Simulation summary

Experimentally, Fe (Im-3m) has a saturation moment per atom of 2.22 μB (ground state). When bcc iron is calculated with PBEsol, the net magnetization is 2.16 μ_B/atom.
When L12 Ni3Fe(111) surface (film 8.1 angstroms in thickness) is calculated with PBEsol, the WF is 5.17 eV.